Computed values

r2SCAN with HSE06 band edges predicts that P_{S} in MgS (F-43m) (in the growth that favours it most) has an E_form at the VBM (q = +3) of -0.70 eV, an E_form at the VBM (q = +2) of 0.15 eV and an E_form at the VBM (q = +1) of 0.66 eV.
r2SCAN+rVV10 with HSE06 band edges gives Cl_{O} in C12H12CaN2O8 (P21/c) (site 4e at 0.3 0.57 0.54, in equilibrium with the phases into which the crystal would decompose) an E_form at the VBM (q = +1) of -0.60 eV.
r2SCAN with HSE06 band edges gives Ge_{Si} in Zn2GeSiN4 (I-4) (in equilibrium with the phases into which the crystal would decompose) an E_form at the VBM (q = 0) of 0.07 eV.
r2SCAN with HSE06 band edges gives Ge_{i} in BaGeO3 (P212121) (in the growth that favours it most) an E_form at the VBM (q = +1) of 0.09 eV.
r2SCAN with HSE06 band edges gives S_{F} in BaAuSF (Cmme) (in the growth that favours it most) an E_form at the VBM (q = 0) of 2.05 eV and an E_form at the VBM (q = -1) of 2.12 eV.
r2SCAN with HSE06 band edges gives Li on Nb's site in Li8Nb2O9 (P-1) (site 2i at 0.14 0.12 0.86, in the growth that favours it most) (remark: further charges may be stable) an E_form at the VBM (q = +1) of 2.33 eV, an E_form at the VBM (q = 0) of 3.50 eV, an E_form at the VBM (q = -1) of 5.62 eV, an E_form at the VBM (q = -2) of 8.01 eV, an E_form at the VBM (q = -3) of 10.70 eV and an E_form at the VBM (q = -4) of 13.81 eV.
r2SCAN with HSE06 band edges predicts that N_{O} in CaGaO(BO3) (Ccc2) (site 8d at 0.2 0.36 0.32, in the growth that favours it most) has an E_form at the VBM (q = +2) of -0.24 eV.
r2SCAN with HSE06 band edges gives Cr_{Hf} in ordered Hf0.875Zr0.125O2 (P1) (site 1a at 0.53 0.03 0.56, in the growth that favours it most) an E_form at the VBM (q = -4) of 19.47 eV.
r2SCAN+rVV10 with HSE06 band edges predicts that Nb_{Mo} in In2MoO4(TeO3)2 (P21/c) (in the growth that favours it most) has an E_form at the VBM (q = 0) of 2.15 eV and an E_form at the VBM (q = -1) of 3.33 eV.
r2SCAN with HSE06 band edges predicts that O_{i} in Ca6HfO8 (Fm-3m) (in the growth that favours it most) has an E_form at the VBM (q = 0) of 2.06 eV.
r2SCAN with HSE06 band edges predicts that Ge_{B} in BiB3O6 (Pca21) (site 4a at 0.0 0.82 0.08, in the growth that favours it most) has an E_form at the VBM (q = +1) of -1.25 eV.
r2SCAN+rVV10 with HSE06 band edges gives O_{N} in hexagonal antiperovskite Ba3SbN (P63/mmc) (in the growth that favours it most) (remark: further charges may be stable) an E_form at the VBM (q = +1) of -1.25 eV and an E_form at the VBM (q = 0) of 0.17 eV.
r2SCAN with HSE06 band edges gives Mn_{Cu} in Cu2GeS3 (Imm2) (in the growth that favours it most) (remark: further charges may be stable) an E_form at the VBM (q = +1) of 0.12 eV.
r2SCAN with HSE06 band edges gives Nb_{Ti} in CaTi2O5 (Pbam) (site 4h at 0.12 0.64 0.5, in the growth that favours it most) (remark: further charges may be stable) an E_form at the VBM (q = +2) of -3.60 eV and an E_form at the VBM (q = +1) of -3.65 eV.
r2SCAN with HSE06 band edges gives Ba_{Sn} in Ba3Sn2O7 (I4/mmm) (in the growth that favours it most) (remark: further charges may be stable) an E_form at the VBM (q = +2) of 2.93 eV, an E_form at the VBM (q = +1) of 3.95 eV, an E_form at the VBM (q = 0) of 5.26 eV, an E_form at the VBM (q = -1) of 6.45 eV and an E_form at the VBM (q = -2) of 8.38 eV.
r2SCAN with HSE06 band edges gives O_{i} in PoO2 (Fm-3m) (in the growth that favours it most) (remark: further charges may be stable) an E_form at the VBM (q = +4) of -0.67 eV, an E_form at the VBM (q = +3) of 0.17 eV and an E_form at the VBM (q = +2) of 0.85 eV.
r2SCAN with HSE06 band edges predicts that S_{N} in BaSi6ON8 (Imm2) (site 4c at 0.23 0 0.44, in the growth that favours it most) has an E_form at the VBM (q = +1) of -0.73 eV.
r2SCAN with HSE06 band edges gives In_{i} in thortveitite-type In2Si2O7 (in the growth that favours it most) (remark: further charges may be stable) an E_form at the VBM (q = +1) of 0.25 eV.
r2SCAN+rVV10 with HSE06 band edges gives interstitial Te in Sn2TeSe6 (C2/m) (in the growth that favours it most) (remark: further charges may be stable) an E_form at the VBM (q = +3) of 0.21 eV and an E_form at the VBM (q = +2) of 0.27 eV.
r2SCAN with HSE06 band edges gives Nb on Ti's site in PbTiO3 (C2/c) (site 4e at 0 0.7 0.25, in the growth that favours it most) an E_form at the VBM (q = +1) of -2.02 eV, an E_form at the VBM (q = 0) of 1.26 eV and an E_form at the VBM (q = -1) of 5.02 eV.
r2SCAN with HSE06 band edges predicts that O_{i} in BaNb2O6 (Pbam) (in the growth that favours it most) has an E_form at the VBM (q = +2) of -0.04 eV.
r2SCAN with HSE06 band edges predicts that Ti_{Nb} in Bi7Nb3O18 (P1) (site 1a at 0.43 0.96 0.41, in the growth that favours it most) has an E_form at the VBM (q = -1) of 1.76 eV.
r2SCAN with HSE06 band edges predicts that Cr_{Ti} in Ti3O3N2 (Cmcm) (site 8f at 0 0.14 0.55, in equilibrium with the phases into which the crystal would decompose) has an E_form at the VBM (q = +1) of 0.22 eV.
r2SCAN with HSE06 band edges predicts that Al_{Ga} in Rh2O3(II)-type Ga2O3 (in the growth that favours it most) has an E_form at the VBM (q = +1) of -0.59 eV and an E_form at the VBM (q = 0) of 0.41 eV.
r2SCAN with HSE06 band edges predicts that V_{Nb} in ζ-Nb2O5 (in the growth that favours it most) has an E_form at the VBM (q = -3) of 13.26 eV and an E_form at the VBM (q = -5) of 17.02 eV.
r2SCAN with HSE06 band edges gives H_{i} in NaVO2F2 (P21) (in the growth that favours it most) (remark: further charges may be stable) an E_form at the VBM (q = 0) of 0.02 eV.
r2SCAN with HSE06 band edges predicts that W on Ta's site in LiTaO3 (Pnma) (in the growth that favours it most) has an E_form at the VBM (q = +1) of -2.54 eV, an E_form at the VBM (q = 0) of 0.84 eV and an E_form at the VBM (q = -1) of 4.99 eV.
r2SCAN with HSE06 band edges gives Gd_{La} in BaLa2PtO5 (P4/mbm) (in the growth that favours it most) (remark: further charges may be stable) an E_form at the VBM (q = 0) of 0.18 eV.
r2SCAN with HSE06 band edges predicts that Gd_{In} in CuInW2O8 (C2/c) (in the growth that favours it most) has an E_form at the VBM (q = 0) of 0.49 eV.
r2SCAN+rVV10 with HSE06 band edges predicts that F_{O} in C6H6NNaO3S (P21/c) (site 4e at 0.09 0.24 0.46, in equilibrium with the phases into which the crystal would decompose) has an E_form at the VBM (q = +1) of 0.74 eV.
r2SCAN with HSE06 band edges predicts that Si_{Al} in β-BaAlF5 (site 4e at 0.42 0.61 0.65, in the growth that favours it most) has an E_form at the VBM (q = +1) of -5.42 eV, an E_form at the VBM (q = 0) of 3.13 eV and an E_form at the VBM (q = -1) of 10.01 eV.
r2SCAN with HSE06 band edges predicts that Pb_{U} in PbUO4 (Pbcm) (in the growth that favours it most) has an E_form at the VBM (q = +2) of 2.85 eV, an E_form at the VBM (q = 0) of 3.77 eV and an E_form at the VBM (q = -2) of 4.37 eV.